crystal & symmetry & theory & net magnetic moment [μB/atom] \\
\hline
MnGeS4 & C2/m & PBEsol+SOC & 0.48 \\